First-principles data

crystal  space group  functional  result  measured
SmRu<sub>2</sub>  P6<sub>3</sub>/mmc  GGA-PBE  density ρ 10.61 g cm⁻³; energy relative to competing phases -76 meV per atom; DOS at the Fermi level 1.16 per eV per atom  -
TiBr<sub>2</sub>F  P4<sub>2</sub>/mmc  r2SCAN+rVV10  density ρ 4.06 g cm⁻³; energy relative to competing phases -30 meV per atom; cohesive energy 4.40 eV atom⁻¹  -
vanadium(V) oxide  Fdd2  r²SCAN  density ρ 2.17 g cm⁻³; cohesive energy 5.79 eV atom⁻¹  V2O5 (orthorhombic, Pmmn): cohesive energy 3802 kJ/mol (atomization energy at 0 K); V2O5 (rhombic, Pmmn): density 3.357 g/cm³ (291 K)
Y<sub>5</sub>S<sub>7</sub>  C2/m  r²SCAN  density ρ 4.04 g cm⁻³; energy relative to competing phases 0 meV per atom; cohesive energy 5.84 eV atom⁻¹; DOS at the Fermi level 0.12 per eV per atom  density 4.18 g/cm³ (X-ray)
Cs<sub>2</sub>AgF<sub>6</sub>  I4/mmm  r²SCAN  density ρ 4.36 g cm⁻³; energy relative to competing phases -36 meV per atom; cohesive energy 3.09 eV atom⁻¹  -
CaMg<sub>2</sub>AlN<sub>3</sub>  P6<sub>3</sub>mc  r²SCAN  density ρ 3.02 g cm⁻³; cohesive energy 4.46 eV atom⁻¹  -
potassium ferrate(VI)  Fd-3m  r2SCAN+U  density ρ 2.92 g cm⁻³; energy relative to competing phases 211 meV per atom  K2FeO4 (Pnma): density 2.829 g/cm³
PbFe<sub>2</sub>Te<sub>4</sub>  C2/m  r2SCAN+rVV10  density ρ 6.38 g cm⁻³; cohesive energy 3.36 eV atom⁻¹  -
Sc3Ni3GeAs2  P-62m  r²SCAN  density ρ 6.51 g cm⁻³; energy relative to competing phases 13 meV per atom; cohesive energy 4.96 eV atom⁻¹; DOS at the Fermi level 0.46 per eV per atom  -
BaNb2V2O11  R-3m  r²SCAN  density ρ 3.96 g cm⁻³; energy relative to competing phases -17 meV per atom; cohesive energy 6.35 eV atom⁻¹  -
SrBiO<sub>3</sub>  R-3  r2SCAN+U  density ρ 7.30 g cm⁻³; energy relative to competing phases 22 meV per atom  -
SrBe2P2  I4/mmm  GGA-PBE  density ρ 3.31 g cm⁻³; energy relative to competing phases -156 meV per atom; cohesive energy 3.93 eV atom⁻¹  -
CsK2Ag3P2  R-3m  r²SCAN  density ρ 4.47 g cm⁻³; energy relative to competing phases -20 meV per atom; cohesive energy 2.65 eV atom⁻¹  -
orthorhombic CaMoO<sub>3</sub>  -  r2SCAN+U  density ρ 5.10 g cm⁻³; energy relative to competing phases -23 meV per atom  density 5.171 g/cm³ (perovskite type, X-ray cell volume)
NdZrB<sub>2</sub>S  P3m1  GGA-PBE  density ρ 6.38 g cm⁻³; energy relative to competing phases 355 meV per atom; DOS at the Fermi level 0.26 per eV per atom  -
Zr<sub>4</sub>C<sub>3</sub>N  Pm-3m  r²SCAN  density ρ 6.72 g cm⁻³; energy relative to competing phases -21 meV per atom; cohesive energy 7.58 eV atom⁻¹; DOS at the Fermi level 0.19 per eV per atom  -
Na<sub>5</sub>Li<sub>6</sub>Bi<sub>4</sub>  P-43m  r²SCAN  density ρ 4.72 g cm⁻³; energy relative to competing phases 51 meV per atom; cohesive energy 2.13 eV atom⁻¹; DOS at the Fermi level 0.36 per eV per atom  -
NiCu<sub>3</sub>N  Pm-3m  r²SCAN  density ρ 8.14 g cm⁻³; energy relative to competing phases 328 meV per atom; cohesive energy 3.91 eV atom⁻¹; DOS at the Fermi level 0.16 per eV per atom  -
ytterbium(II) chloride  P4<sub>2</sub>/mnm  r²SCAN  density ρ 4.75 g cm⁻³; energy relative to competing phases 6 meV per atom; cohesive energy 4.15 eV atom⁻¹  YbCl2 (Pbca): density 5.27 g/cm³
MgAu2  I4/mmm  r²SCAN  density ρ 13.17 g cm⁻³; energy relative to competing phases 6 meV per atom; cohesive energy 3.32 eV atom⁻¹; DOS at the Fermi level 0.29 per eV per atom  -
PtAuF<sub>6</sub>  P-1  r²SCAN  density ρ 7.54 g cm⁻³; energy relative to competing phases 8 meV per atom; cohesive energy 3.10 eV atom⁻¹  -
BaCaSi  Pnma  LAK  density ρ 3.41 g cm⁻³; energy relative to competing phases 8 meV per atom  -
YPb  I41/amd  r²SCAN  density ρ 8.69 g cm⁻³; energy relative to competing phases 25 meV per atom; cohesive energy 4.14 eV atom⁻¹; DOS at the Fermi level 0.34 per eV per atom  -
NaCu<sub>6</sub>As<sub>3</sub>  P31m  r²SCAN  density ρ 5.94 g cm⁻³; energy relative to competing phases 34 meV per atom; cohesive energy 3.41 eV atom⁻¹; DOS at the Fermi level 0.28 per eV per atom  -
Ba<sub>2</sub>AcBiO<sub>6</sub>  P2<sub>1</sub>/c  r²SCAN  density ρ 7.58 g cm⁻³; energy relative to competing phases -44 meV per atom; cohesive energy 5.25 eV atom⁻¹  -
W<sub>2</sub>FeB<sub>2</sub>  P4/mbm  r²SCAN  density ρ 14.06 g cm⁻³; energy relative to competing phases -29 meV per atom; cohesive energy 6.97 eV atom⁻¹; DOS at the Fermi level 0.35 per eV per atom  -
KTlSe<sub>2</sub>  I4/mcm  GGA-PBE  density ρ 5.37 g cm⁻³; energy relative to competing phases -1 meV per atom; cohesive energy 2.68 eV atom⁻¹  -
Tl<sub>2</sub>BaHgI<sub>6</sub>  P2<sub>1</sub>/m  r2SCAN+rVV10  density ρ 6.27 g cm⁻³; energy relative to competing phases 39 meV per atom; cohesive energy 2.63 eV atom⁻¹  -
CoMnF<sub>8</sub>  P-1  r2SCAN+U  density ρ 3.70 g cm⁻³  -
BaBeSi<sub>2</sub>Te<sub>6</sub>  P1  GGA-PBEsol  density ρ 5.27 g cm⁻³  -
BaSrThO<sub>4</sub>  Pmc2<sub>1</sub>  r²SCAN  density ρ 6.79 g cm⁻³; energy relative to competing phases 24 meV per atom; cohesive energy 6.44 eV atom⁻¹  -
Mn<sub>2</sub>CrO<sub>6</sub>  P4<sub>2</sub>/mnm  r2SCAN+rVV10  density ρ 5.19 g cm⁻³; energy relative to competing phases 14 meV per atom; cohesive energy 5.20 eV atom⁻¹  -